Simulation summary

amorphous Al2O3 surface bearing 7.2 OH groups per nm², MoCl5 adsorbed on a full inhibitor layer of methanesulfonic acid (bound by MeSO3H + OH* → CH3SO3* + H2O; 3.6 per nm²), slab cell with a surface area of 1.11 nm²
functional: transition-state theory on optB88-vdW//r2SCAN+rVV10
remark: not checked against measurements; one patch of a glass that a learned potential made; the slab has a lower form; with estimated vibrations
Arrhenius activation energy of molecular desorption (400 °C): 1.05 eV
log10 of the rate constant of molecular desorption in s⁻¹ (250 °C): 9.3
log10 of the rate constant of molecular desorption in s⁻¹ (400 °C): 11.5
log10 of the rate constant of molecular desorption in s⁻¹ (550 °C): 13.0

a-Si3N4 with an areal density of 4.3 per nm² for NH2 and 4.3 per nm² for NH, chlorotrimethylsilane adsorbed, slab cell with a surface area of 1.16 nm²
functional: transition-state theory on rev-vdW-DF2//r2SCAN+rVV10
remark: not checked against measurements; one patch of a glass that a learned potential made; the slab has a lower form
Arrhenius activation energy of molecular desorption (250 °C): 0.41 eV
log10 of the rate constant of molecular desorption in s⁻¹ (150 °C): 11.2
log10 of the rate constant of molecular desorption in s⁻¹ (250 °C): 12.2
log10 of the rate constant of molecular desorption in s⁻¹ (350 °C): 12.8

bare Ru(0001), phenol adsorbed, 1.01 nm² cell
functional: transition-state theory on optB88-vdW//r2SCAN+rVV10
remark: not checked against measurements
Arrhenius activation energy of molecular desorption (250 °C): 2.23 eV
log10 of the rate constant of molecular desorption in s⁻¹ (150 °C): -8.1
log10 of the rate constant of molecular desorption in s⁻¹ (250 °C): -3.0
log10 of the rate constant of molecular desorption in s⁻¹ (350 °C): 0.4
log10 of the rate constant of molecular desorption in s⁻¹ (450 °C): 2.8

dried amorphous SiO2, with strained, exposed Si and 1.4 free OH per nm², Si3H8 adsorbed, 1.45 nm² cell
functional: transition-state theory on HSE06-D3(BJ)//r2SCAN+rVV10
remark: not checked against measurements; one patch of a glass that a learned potential made; the slab has a lower form
Arrhenius activation energy of molecular desorption (250 °C): 0.63 eV
log10 of the rate constant of molecular desorption in s⁻¹ (150 °C): 9.6
log10 of the rate constant of molecular desorption in s⁻¹ (250 °C): 11.1
log10 of the rate constant of molecular desorption in s⁻¹ (350 °C): 12.0
log10 of the rate constant of molecular desorption in s⁻¹ (450 °C): 12.7

amorphous HfO2 bearing 6.7 fluorine atoms per square nanometer, butanethiol adsorbed, slab cell with a surface area of 1.19 nm²
functional: transition-state theory on r2SCAN+rVV10
remark: not checked against measurements; includes a rearrangement of the surface; one patch of a glass that a learned potential made; the slab has a lower form
Arrhenius activation energy of molecular desorption (250 °C): 1.28 eV
log10 of the prefactor of molecular desorption in s⁻¹ (250 °C): 18.0
log10 of the rate constant of molecular desorption in s⁻¹ (150 °C): 2.7
log10 of the rate constant of molecular desorption in s⁻¹ (250 °C): 5.7
log10 of the rate constant of molecular desorption in s⁻¹ (350 °C): 7.6
log10 of the rate constant of molecular desorption in s⁻¹ (450 °C): 9.1

clean (110) facet of W, WCl5 adsorbed on a full inhibitor layer of acetylacetone (enol) (bound by Hacac → C5H7O2* + ½ H2; 2.7 per nm²), slab cell with a surface area of 1.48 nm²
functional: transition-state theory on rev-vdW-DF2//r2SCAN+rVV10
remark: not checked against measurements; the adsorbed precursor is ionized, so this holds only at about one per cell; with estimated vibrations
Arrhenius activation energy of molecular desorption (400 °C): 0.73 eV
log10 of the rate constant of molecular desorption in s⁻¹ (250 °C): 9.9
log10 of the rate constant of molecular desorption in s⁻¹ (400 °C): 11.5
log10 of the rate constant of molecular desorption in s⁻¹ (550 °C): 12.5

amorphous Si2N2O surface model with NH2, OH and NH groups at respective areal densities of 1.7, 3.4 and 3.4 nm⁻², HfCl4 adsorbed on a full inhibitor layer of (dimethylamino)trimethylsilane (bound by SiMe3(NMe2) + H* → SiC3H9* + C2H7N; 2.5 per nm²), less one molecule per cell,, slab cell with a surface area of 1.18 nm²
functional: transition-state theory on r2SCAN+rVV10
remark: not checked against measurements; one patch of a glass that a learned potential made; the slab has a lower form; with estimated vibrations
Arrhenius activation energy of molecular desorption (250 °C): 1.09 eV
log10 of the prefactor of molecular desorption in s⁻¹ (250 °C): 18.5
log10 of the rate constant of molecular desorption in s⁻¹ (150 °C): 5.5
log10 of the rate constant of molecular desorption in s⁻¹ (250 °C): 8.0
log10 of the rate constant of molecular desorption in s⁻¹ (350 °C): 9.7

clean (111) facet of Cu, methoxo(methyl)bis(methylcyclopentadienyl)hafnium adsorbed, slab cell with a surface area of 1.48 nm²
functional: transition-state theory on r2SCAN+rVV10
Arrhenius activation energy of molecular desorption (250 °C): 1.13 eV
log10 of the prefactor of molecular desorption in s⁻¹ (250 °C): 18.1
log10 of the rate constant of molecular desorption in s⁻¹ (150 °C): 4.6
log10 of the rate constant of molecular desorption in s⁻¹ (250 °C): 7.2
log10 of the rate constant of molecular desorption in s⁻¹ (350 °C): 9.0
log10 of the rate constant of molecular desorption in s⁻¹ (450 °C): 10.2

clean (110) facet of Mo, MoCl5 adsorbed on a full inhibitor layer of 1,2,4-triazole (bound by triazole → C2H3N3*; 2.6 per nm²), less one molecule per cell,, slab cell with a surface area of 1.54 nm²
functional: transition-state theory on rev-vdW-DF2//r2SCAN+rVV10
remark: not checked against measurements; with estimated vibrations
Arrhenius activation energy of molecular desorption (400 °C): 6.42 eV
log10 of the rate constant of molecular desorption in s⁻¹ (250 °C): -43.9
log10 of the rate constant of molecular desorption in s⁻¹ (400 °C): -30.0
log10 of the rate constant of molecular desorption in s⁻¹ (550 °C): -21.3